Calculated properties

Mg2LaAgF8 (I4/mmm, no. 139) | DFT (PBEsol) | m_h* (harmonic average over directions): 6.168 m0
VNi5 (P-62m, no. 189) | HISS | cell volume per atom: 10 Å³ per atom
ordered MgS0.5Te0.5 (P3m1, no. 156), biaxially strained by +2.25% in the (0001) plane | PET-OMAD-S (machine-learned potential) | wavenumber of the lowest-lying optical phonon at the Brillouin zone centre (negative if imaginary): 61.97 cm-1
MnAu2Ga (Fm-3m, no. 225), under uniaxial strain of +2.4% in the [110] direction | r2SCAN meta-GGA (remark: without LO-TO splitting) | highest-frequency Γ mode without LO–TO splitting: 169 cm-1
CoNiCd2 (P4/mmm, no. 123) | r2SCAN meta-GGA | formation energy per atom: 0.2 eV/atom
CdHgC4N4Se2S2 (C2, no. 5) | r2SCAN meta-GGA | maximum zone-centre vibrational frequency of the computational cell: 2200 cm-1 | enthalpy of mixing ΔH_mix from the I-4 end members CdHgC4N4Se4 and CdHgC4N4S4: 0.178 meV atom⁻¹
ordered Cd0.5Zn0.5Se (P-4m2, no. 115) | r2SCAN meta-GGA | cell volume per atom: 26 Å³ per atom
LaLuAg2O2 (Imma) | r2SCAN meta-GGA | avg. distance from Lu to its 4 NNs: 2.173 Å
NbRuGe (P-6m2, no. 187) | PET-OMAD-S (machine-learned potential) | arithmetic mean of the Voigt and Reuss shear moduli: 75.69 GPa | E_VRH: 202.5 GPa | elastic constant C11: 353.6 GPa | elastic constant C12: 202.4 GPa | elastic constant C13: 106.8 GPa | elastic constant C33: 343.8 GPa
BaTiAs2S8 (P-3, no. 147) | DFT (PBEsol) | m_e*: 0.82 m0
Al3BN2P2 (P-4m2) | DFT-LDA | computed minimum direct energy gap: 0.388 eV
BaLa3Pd (Pm-3m, no. 221) | DFT-LDA | cell volume per atom: 37 Å³ per atom